First-principles data

DFT-r2SCAN predicts that iridium [#225] (constant hydrostatic P = −2 GPa, tension ∥ [100], other σij relaxed, σ and ε referenced to the state under P alone) (remark: past the first instability in r2SCAN) has an interatomic distance for the most elongated Ir–Ir neighbor pair under 12.5% tensile strain of 2.863 Å, an interatomic distance for the most elongated Ir–Ir neighbor pair under 15% tensile strain of 2.893 Å, an interatomic distance for the most elongated Ir–Ir neighbor pair under 17.5% tensile strain of 2.924 Å, an interatomic distance for the most elongated Ir–Ir neighbor pair under 20% tensile strain of 2.956 Å, an interatomic distance for the most elongated Ir–Ir neighbor pair under 22.5% tensile strain of 2.988 Å and an interatomic distance for the most elongated Ir–Ir neighbor pair under 25% tensile strain of 3.022 Å.